DFT results

CHGNet 0.3.0 (machine-learned potential) predicts that InAlGa3Sb5 (Pm) (+2% uniaxial strain along [001]) has a volume of 31.2 Å³ per atom.
PBEsol gives Pb3HgSeTe3 (R3m, rhombohedral) a volume of 40.3 Å³ per atom.
PBE predicts that GeSc2Se2Te2 (Pmm2) (+0.75% biaxial strain in the (010) plane) has a longest distance from Te to its first shell of neighbours of 2.984 Å and a strain normal to the (010) plane of -0.202 %.
PET-OMat-S (machine-learned potential) gives InGaAsP (Cm, monoclinic) (-3% equibiaxial strain in (010)) a volume of 24.2 Å³ per atom.
PBEsol gives a sheet of ZrSnSe4 a work function of 5.93 eV.
HSE03 gives AgCuBr2 (P-4m2) a calculated smallest direct gap of 1.945 eV.
PBEsol gives Ni3Ag3Sn2 (Amm2, orthorhombic) a density of states within about 0.2 eV of the Fermi level of 0.559 states/eV per atom.
PBEsol gives Mg6SSe5 (P3m1) an elastic constant C33 of 69.37 GPa, an elastic constant C44 of 14.08 GPa, a Poisson's ratio (Hill average) of 0.361, a longitudinal speed of sound in a polycrystal of 4.705 km/s, a transverse speed of sound in a polycrystal of 2.191 km/s and an elastic Debye temperature of 249.5 K.
r2SCAN gives Li4Ni3O3F4 (I4/mmm, tetragonal) a net moment of 0.00 μB per atom.
GFN1-xTB (tight binding) gives wurtzite CuCl (P63mc, hexagonal) an elastic constant C33 of 87.23 GPa and an elastic constant C44 of 10.55 GPa.
PET-MAD-S 1.6+D3(BJ) (machine-learned potential) predicts that GeSnS3Se (P3m1) has a volume of 22.0 Å³ per atom.
PBEsol predicts that Sc2GeSiO7 (Cm) has a volume of 11.9 Å³ per atom.
PBE gives OsSeTe (Pmn21, orthorhombic) a density of 10.33 g/cm³, a mean distance to the nearest neighbour of 2.557 Å, a lattice constant a of 3.980 Å, a lattice constant b of 5.124 Å, a lattice constant c of 6.254 Å and a mean distance from the Os site to its 6 nearest neighbours of 2.582 Å.
PBEsol predicts that SnSiO4 (C2) (on the lattice of GeSiO4) has a lowest optical phonon at the zone centre (negative if imaginary) of 40.19 cm⁻¹.
PBE gives H2PbFe2As2O10 (C2/m) (-3% biaxial strain in the (100) plane, other dimensions held) a net moment of 0.52 μB per atom.
PBEsol predicts that Ba2LaRuO6 (R-3, rhombohedral) (at a pressure of 10 GPa) (remark: doubtful: the gap is so narrow that the bands may be crossed or inverted) has a calculated band gap of 0.06 eV.